First-principles data

non-crystalline In-Ga oxide of metal composition In:Ga = 3:1, O atom (bonded to 3 In and 1 Ga; 3.79 Å from the defect) at an O vacancy with one H 2.3 Å away (charge -1; as H on metal; the missing O was bonded to 3 In; the metals nearest to the vacant site are In at 1.3 Å, In at 2.0 Å, In at 2.5 Å, In at 3.7 Å and In at 3.8 Å) by r2SCAN (remark: such values missed their lab check; a learned potential made the glass; the structure isn't a minimum in HSE06; it may ionize in a larger cell; metals trap two of the electrons, and in HSE06 such forms are almost never as stable as charge +1) => ¹⁷O NMR quadrupolar coupling parameter C_Q 2.66 MHz, EFG tensor asymmetry 0.15
As on Ga's site with added H near the interface of Al2O3 on As-terminated In0.5Ga0.5As(001), 5.5 Å into the In0.5Ga0.5As from interface 1, the upper As-terminated (001) face of In0.5Ga0.5As against Al2O3 by r2SCAN (remark: one site in one model; the passivant doesn't stay bonded at the defect; not checked against measurements) => dissociation energy for release of a free H atom, defect charge q = +1 in both initial and final states 2.11 eV, hydrogen binding energy referenced to the free atom (Fermi energy at the In₀.₅Ga₀.₅As valence-band maximum, positive if favourable) 2.11 eV, BE w.r.t. free H atom (positive = bound, midgap EF in In₀.₅Ga₀.₅As) 2.04 eV, BE w.r.t. free H atom (positive = bound, EF at In₀.₅Ga₀.₅As CB edge) 1.94 eV
orthorhombic ZrSi₂ in Cmcm, Ta interstitial defect (Taᵢ) by RPBE on r2SCAN geometries (remark: not checked against measurements) => dissolution energy of Ta, referenced to bulk Ta 2.66 eV
initially bare Au(100), after adsorbing 5.9 I per nm², removal of one surface atom as Au(g), 1.34 nm² cell by RPBE//r2SCAN+rVV10 (remark: not checked against measurements; an upper bound) => removal energy at the easiest site found, with any ligands taken from the surface 2.56 eV